Task: estimate the rev-vdW-DF2 result for COOH on Cu(111).
Answer: minimum bond length from adsorbed-species oxygen to surface copper 2.10 angstrom, minimum bond length from adsorbed-species carbon to surface copper 1.94 angstrom, longest intra-adsorbate O-C bond length 1.34 angstrom and oxygen–hydrogen bond length in the adsorbate 0.99 angstrom

Q: What does r2SCAN+rVV10 give for Si(nPr)(OMe)3 adsorbed on bare Cu2O(111) (coverage 0.81 per nm², intact)?
A: The min. d(O–Cu), adsorbate O to surface Cu is 1.90 angstrom, the min. d(Si–O), adsorbate Si to surface O is 1.71 angstrom, the largest change in Si–O bond distance upon adsorption is 0.270 angstrom, the largest change in Si–C bond distance upon adsorption is 0.023 angstrom and the largest change in C–O bond distance upon adsorption is 0.013 angstrom.